DFT results

the gas-phase reaction Hf(CH3)2Cp2 + cyclo[OSiH2OSiH2] → Hf(OSiH2OSiH2CH3)(CH3)Cp2 (second reactant: a molecular model of a siloxane ring of two Si; surface modeled: silica) was studied in transition-state theory with Eckart tunneling on PBE0-D3(BJ)//ωB97X-D3(BJ) (remark: not checked against measurements; overstated, as the saddle lies below the reactants), where its common logarithm of the high-pressure limiting rate coefficient in cm³ molecule⁻¹ s⁻¹ at 100 °C equals -17.7, its common logarithm of the high-pressure limiting rate coefficient in cm³ molecule⁻¹ s⁻¹ at 200 °C equals -17.4, its common logarithm of the high-pressure limiting rate coefficient in cm³ molecule⁻¹ s⁻¹ at 300 °C equals -17.3 and its common logarithm of the high-pressure limiting rate coefficient in cm³ molecule⁻¹ s⁻¹ at 400 °C equals -17.1. the gas-phase abstraction VOCl3 + H → VOCl2 + HCl was studied in transition-state theory with Eckart tunneling on r2SCAN-D4//ωB97X-D3(BJ) (remark: not checked against measurements; a lower saddle may exist), where its common logarithm of the high-pressure limiting rate coefficient in cm³ molecule⁻¹ s⁻¹ at 100 °C equals -9.5, its common logarithm of the high-pressure limiting rate coefficient in cm³ molecule⁻¹ s⁻¹ at 200 °C equals -9.5, its common logarithm of the high-pressure limiting rate coefficient in cm³ molecule⁻¹ s⁻¹ at 300 °C equals -9.5 and its common logarithm of the high-pressure limiting rate coefficient in cm³ molecule⁻¹ s⁻¹ at 400 °C equals -9.4. Within transition-state theory with Eckart tunneling on PW6B95-D3(BJ)//ωB97X-D3(BJ), the gas-phase ligand exchange PtCl2(CO)2 + AlI3 → PtClI(CO)2 + AlClI2 (remark: not checked against measurements; overstated, as the saddle lies below the reactants) is found to have a common logarithm of the high-pressure limiting rate coefficient in cm³ molecule⁻¹ s⁻¹ at 100 °C of -9.8, a common logarithm of the high-pressure limiting rate coefficient in cm³ molecule⁻¹ s⁻¹ at 200 °C of -9.8, a common logarithm of the high-pressure limiting rate coefficient in cm³ molecule⁻¹ s⁻¹ at 300 °C of -10.1 and a common logarithm of the high-pressure limiting rate coefficient in cm³ molecule⁻¹ s⁻¹ at 400 °C of -10.8. Within transition-state theory with Eckart tunneling on PBE0-D3(BJ)//ωB97X-D3(BJ), the gas-phase ligand-exchange reaction Pt(CH<sub>3</sub>)<sub>2</sub>(CO)<sub>2</sub> + SiH<sub>2</sub>Cl<sub>2</sub> → Pt(CH<sub>3</sub>)Cl(CO)<sub>2</sub> + SiH<sub>2</sub>ClCH<sub>3</sub> (remark: not checked against measurements; part of the path wasn't followed, so the barrier may be higher) is found to have a common logarithm of the high-pressure limiting rate coefficient in cm³ molecule⁻¹ s⁻¹ at 100 °C of -39.1, a common logarithm of the high-pressure limiting rate coefficient in cm³ molecule⁻¹ s⁻¹ at 200 °C of -34.2, a common logarithm of the high-pressure limiting rate coefficient in cm³ molecule⁻¹ s⁻¹ at 300 °C of -31.0 and a common logarithm of the high-pressure limiting rate coefficient in cm³ molecule⁻¹ s⁻¹ at 400 °C of -28.7.